compound, symmetry, method, E_f [eV atom⁻¹], observed
AsCdP, "I212121, no. 24", HSEsol, -0.12, -
CaO4Sc2, "Fd-3m, no. 227", r2SCAN+U, -3.75, -
Fe13Zn3, "Pm-3m, no. 221", r2SCAN, 0.02, -
HgPd2Te3, "P-3m1, no. 164", PBEsol, -0.33, -
KGaO2, Ima2, r2SCAN, -2.02, -
C3La2N6, "C2/m, no. 12", HSE06, -0.82, "C3La2N6 (phase not stated): formation enthalpy = -229 kcal/mol, or -0.903 eV/atom (298 K)"
BeRh2O4, Pnma, r2SCAN, -1.51, -
SrCaTl, Pnma, PBEsol, -0.38, -
AsSc3Te3, "P21/m, no. 11", HSE06, -1.43, -
GeHf2O8Zr, "I-42m, no. 121", r2SCAN, -3.29, -
Be2Mo2Ta, "P4/mbm, no. 127", r2SCAN, -0.27, -
Au3Pt2Y, "Imm2, no. 44", r2SCAN, -0.65, -
FeO4V-II, -, r2SCAN, -2.15, FeO4V (P-1): formation enthalpy = -277.72 kcal/mol (298 K)
GeNV2, "P63/mmc, no. 194", r2SCAN, -0.81, -
AcMgPb, "I4/mmm, no. 139", r2SCAN, -0.56, -
FeGa, P4/mmm, r2SCAN, -0.10, -
MgO4Zn3, "Cm, no. 8", r2SCANh, -1.97, -
Mn2Se6Ta, "C2/m, no. 12", r2SCAN, -0.68, -
Bi4GdO8, "Cm, no. 8", r2SCAN, -1.62, -
Co3GeNb2, "P63/mmc, no. 194", r2SCAN, -0.24, -
O8SnSr6, "Fm-3m, no. 225", r2SCAN, -2.79, -
NScTi2, "Cmmm, no. 65", r2SCAN, -1.02, -
SSiTe, "C2/m, no. 12", r2SCAN+rVV10, -0.38, -
osarsite (OsAsS), P21/c, r2SCAN+rVV10, -0.45, -
CaB2C2, I4/mcm, r2SCAN+rVV10, -0.44, -
KLaO8W2, "C2/m, no. 12", HSE06, -2.58, -
Co3Ni2Pr, "P6/mmm, no. 191", r2SCAN, -0.04, -
O4PbZr, "I41/a, no. 88", r2SCAN, -2.31, -
Fe2O5Sr3, "Immm, no. 71", r2SCAN, -2.39, -
BaHgS2, "Pmc21, no. 26", r2SCAN+rVV10, -1.41, -
In3PTe3, Pmn21, r2SCAN, -0.41, -
HgMg2Se3, "Cc, no. 9", HSEsol, -1.04, -